* IrO(CH2CHCH2)* → IrO* + CH2CHCH2* on Ir(211): RPBE//rev-vdW-DF2 (remark: this method puts whole depositions too far uphill) reaction energy E_rxn, non-interacting separate adsorbates -1.27 eV
* the gas-phase dissociation BH3(NHMe2) → BH3 + HNMe2: B2GP-PLYP-D3(BJ)//ωB97X-D3(BJ) (remark: not checked against measurements) D_0 1.44 eV
* amorphous In-Ga-Zn-O (In:Ga:Zn = 2:1:1), In atom (bonded to 7 O at 2.14 to 2.61 Å), defect-free, melt-quenched sample 2: HSE06 on r2SCAN geometries (remark: such values missed their lab check, which had only other elements; a learned potential made the glass) ¹¹⁵In C_Q -126 MHz
* perovskite-structured BaTiO3, (111) film at +2% biaxial strain, space group Cm, pseudocubic axes a ≤ b ≤ c: r2SCAN+rVV10 (remark: not checked against measurements) average Ti polar off-centering along a 0.135 Å, b component of the average Ti polar displacement 0.139 Å, mean Ti polar displacement ⟨uc⟩ 0.139 Å